gas-phase electron-impact dissociative ionization YOBr + e⁻ → Br⁺ + YO + 2e⁻
functional: PBE0-D3(BJ)//ωB97X-D3(BJ)
remark: not checked against measurements
thermochemical threshold at 0 K: 15.83 eV

dissociative electron capture by gaseous CrO2Br2 to give CrOBr2⁻ and atomic oxygen
functional: B2GP-PLYP-D3(BJ)//ωB97X-D3(BJ)
remark: not checked against measurements; the double hybrid and the other functionals disagree
thermochemical threshold at 0 K: 3.18 eV

TeO + O⁻ channel of DEA to gaseous TeO2
functional: r²SCAN-D4//ωB97X-D3(BJ)
remark: not checked against measurements
thermochemical threshold at 0 K: 2.27 eV

the gas-phase dissociative ionization e⁻ + iPrNH2 → (CH3)2CNH2⁺ + H + 2 e⁻, parent molecule: isopropylamine
functional: PBE0-D3(BJ)//ωB97X-D3(BJ)
thermochemical threshold at 0 K: 8.93 eV

NbCl2 + O⁻ channel of DEA to gaseous NbOCl2
functional: CCSD(T)//ωB97X-D3(BJ)
remark: not checked against measurements; some of this molecule's thresholds have a large triples correction
thermochemical threshold at 0 K: 6.06 eV

gas-phase dissociative electron attachment e⁻ + MoCl4(NCMe) → MoCl4⁻ + MeCN, NCMe: acetonitrile
functional: ωB97M-V//ωB97X-D3(BJ)
remark: not checked against measurements
thermochemical threshold at 0 K: -2.11 eV

the gas-phase dissociative electron attachment e⁻ + GaCl(PH3) → GaCl⁻ + PH3
functional: PBE0-D3(BJ)//ωB97X-D3(BJ)
remark: not checked against measurements
thermochemical threshold at 0 K: -0.08 eV

dissociative electron ionisation of isolated ZnCl(O2CH) (products: ZnCl, rearranged O2CH⁺, 2 e⁻)
functional: CCSD(T)//ωB97X-D3(BJ)
remark: not checked against measurements
thermochemical threshold at 0 K: 12.16 eV